First-principles data

## MnSnNi10 (C2/m)
r²SCAN results
average distance from the Sn site to its 12 nearest neighbors: 2.569 angstrom